LaThPSe3 (space group P21/m) was studied in r2SCAN+rVV10, where its volume equals 24.6 Å³/atom. K2ZnI4 (space group P21/m) was studied in PBE, where its volume equals 44.4 Å³/atom.